Computed values

* KPrCdSe3 (Cmcm): MACE-MPA-0 (machine-learned potential) volume 31.5 Å³ per atom
* trigonal Ag5Cu4Ge2Sb (P3m1), using the Ni5Cu4Ge2Sb cell parameters: DFT-PBEsol mean distance to the nearest neighbour 2.403 Å, mean distance from the Ag site to its first shell of neighbours 2.670 Å
* orthorhombic NbMo intermetallic (Imm2): DFT-r2SCAN lattice constant a 3.217 Å, lattice constant b 4.568 Å, lattice constant c 18.18 Å, density 9.391 g/cm³, mean distance to the nearest neighbour 2.748 Å, shortest distance from Mo to another atom 2.693 Å
* Ba3Be3As2PH3 (R3), +0.8% biaxial strain in the (10-10) plane: DFT-PBEsol volume 17.8 Å³ per atom
* rhombohedral cesium lutetium scandium telluride Cs2LuScTe4 (R-3m): DFT-HSE06 formation energy -1.49 eV per atom
* hexagonal GeC (P63/mmc), -3.6% [0001] uniaxial strain: vdW-DF2 (remark: without LO-TO splitting) highest zone-center phonon 779 cm⁻¹
* monoclinic V5Pd intermetallic (C2/m), biaxially strained by -1.5% in the (001) plane: DFT-r2SCAN longest distance from Pd to its first shell of neighbours 2.999 Å, strain normal to the (001) plane 1.448 %
* trigonal NaAgBaFeV2O8 (P3m1), +2% biaxial strain parallel to (0001), zero out-of-plane strain: DFT-HSE06 (remark: doubtful: a missing or small moment may come from starting with too little spin, or none) shortest distance from Fe to its first shell of neighbours 2.023 Å, longest distance from Fe to its first shell of neighbours 2.028 Å